Formula & Symmetry & System & Method & Remark & Result \\
\hline
amorphous SiO2 with 4.1 OH per nm² & - & reaction OH* + BuNH2 → C4H10N* + H2O (BuNH2 = butylamine), 1.45 nm² cell & r2SCAN+rVV10 & not checked against measurements; one patch of a glass that a learned potential made; the slab has a lower form & reaction energy to the fully separated products, referenced to the separated reactants 0.26 eV; energy of the separated products relative to the separated reactants, with surface annealing 0.15 eV \\
monoclinic zirconium dioxide & - & Si incorporated on the Zr sublattice next to H at an interstitial site (Si(Zr)–H(i)), charge +1, atom: Zr with 7 O at 2.03 to 2.52 Å, 3.1 Å from the defect & r2SCAN ΔSCF & such values missed their lab check, which had only other elements & Zr 3d core-level binding energy shift from the defect-free crystal 0.56 eV; Zr 3d initial-state CLS vs. defect-free bulk 0.58 eV; core-hole screening component of the zirconium 3d XPS chemical shift vs. the defect-free crystal -0.02 eV \\
bare CoSi2(111) slab whose topmost trilayer is Si–Co–Si & - & O atom (in C4H10AlO; bonded to C and Al, and to Si of the surface) of reacted AlMe2(OiPr) (split into C4H10AlO (on Co and Si) and CH3 (on Si)), surface coverage 0.91 nm⁻² & r2SCAN+rVV10 & other products may be lower & O–C bond length 1.49 Å; O–Al bond length 1.86 Å; interatomic distance of the O-Si bond (adsorbate to substrate) 1.79 Å; height above the topmost non-hydrogen atom of the adsorbate-free surface 1.7 Å \\
molybdenum & Im-3m & Rh replacing Mo at the peak of the γ-surface path for a 1/2[11-1] displacement on (112) & PBEsol on r2SCAN geometries & not checked against measurements & E_seg at the site nearest the fault plane, negative for binding -0.912 eV \\